Simulation summary

* SnBrCl in P4/nmm: PBE formation energy from the elements -0.90 eV atom⁻¹
* AlGaO3 in R32: MACE-MPA-0 (machine-learned potential) formation energy from the elements -2.57 eV atom⁻¹
* Ag2NaPS4 in I-42m: LAK (remark: doubtful: it includes the strain energy of another functional's geometry) formation energy from the elements -0.60 eV atom⁻¹
* Tl3AsO3 in R3m: LDA (remark: doubtful: it includes the strain energy of another functional's geometry) formation energy from the elements -0.94 eV atom⁻¹
* Zr2PbBaO6 in Pmm2: r2SCAN formation energy from the elements -3.15 eV atom⁻¹
* Ni2AgCoGe4 in Pm: PBE (remark: doubtful: it includes the strain energy of another functional's geometry) formation energy from the elements -0.09 eV atom⁻¹
* Zr3Hf4C3N4 in I4mm: PBE formation energy from the elements -1.47 eV atom⁻¹
* SnZnN2 in Ima2: PET-OMAD-S (machine-learned potential) formation energy from the elements -0.03 eV atom⁻¹
* VNb2TaO10 in Pm: WC (remark: doubtful: it includes the strain energy of another functional's geometry) formation energy from the elements -2.63 eV atom⁻¹
* SiO2 in I4_1/amd: r2SCAN (remark: doubtful: it includes the strain energy of another functional's geometry) formation energy from the elements -2.85 eV atom⁻¹; vs measured: SiO2 (phase not stated): formation enthalpy = -909 kJ/mol (from combustion enthalpy of the element)
* Cu2ScGaO4 in P-31m: PBE formation energy from the elements -1.81 eV atom⁻¹
* epsilon-VPO5 in Cc: PBE (remark: doubtful: it includes the strain energy of another functional's geometry) formation energy from the elements -2.15 eV atom⁻¹; vs measured: VPO5 (phase not stated): formation enthalpy = -1658.5 kJ/mol (298 K)
* Mo4Nb in R-3m: PBEsol formation energy from the elements 0.33 eV atom⁻¹
* GaEu3O in Pm-3m: PBE formation energy from the elements -1.34 eV atom⁻¹
* PbSiCSn in P3m1: r2SCAN formation energy from the elements 0.48 eV atom⁻¹
* Mg2LiSc3In2 in P-4m2: MACE-MPA-0 (machine-learned potential) formation energy from the elements -0.27 eV atom⁻¹